DFT results

When the (11-20) surface of NaFeO6I (space group P312) (10.0 Å film) is calculated with PBEsol+U, the electron affinity is 6.40 eV.
When a nanosheet of RhTeCl (space group C2/m) (2-layer) is calculated with TASK, the electron affinity is 4.02 eV.
When a sheet of YPSe4 (space group P-1) (2 layers) is calculated with HSE06+D3(BJ), the electron affinity is 4.30 eV.
We ran HISS+SOC on the YTaN2O (100) surface (space group Pnma) (film 8.5 angstroms in thickness) and found that its electron affinity is 3.21 eV.